compound, symmetry, system, functional, remark, result
ZnGaInO4, P2/m, "F-H pair (F_i–H_i), Ga and Zn ordered in rows, charge 0, atom: Ga with 5 O at 1.90 to 2.08 Å and 1 F at 1.93 Å, 1.9 Å from the defect", PBEsol ΔSCF on r²SCAN geometries, "such values missed their lab check, which had only other elements", Ga 2p core-level binding energy shift from the defect-free crystal -0.07 eV
loss of F⁻ from ZrF2Cl2 on gas-phase electron attachment to leave neutral ZrFCl2, -, -, CCSD(T)//ωB97X-D3(BJ), not checked against measurements, 0 K thermochemical limit for the reaction 3.25 eV